Computed values

We ran r2SCAN on ZnO (space group F-43m) and found that its K_0 is 150 GPa. In experiments on ZnO (wurtzite, P63mc), the bulk modulus is 139 GPa (low-temperature limit).
When Ba8Zr3Sb4O24 (space group Pm-3m) is calculated with r2SCAN, the K_0 is 138 GPa.